m-HfO2, interstitial Cu, q = +1 by r²SCAN → Hf Bader charge (mean of 2 atoms, 2.7 Å from defect centre) 2.62 e, Bader charge on a single O atom at 2.8 Å from the defect centre -1.36 e, Bader charge on a single Hf atom at 2.8 Å from the defect centre 2.65 e, Bader charge on a single Hf atom at 2.9 Å from the defect centre 2.65 e, Bader charge on a single O atom at 3.1 Å from the defect centre -1.36 e, Bader charge on a single Hf atom at 3.2 Å from the defect centre 2.66 e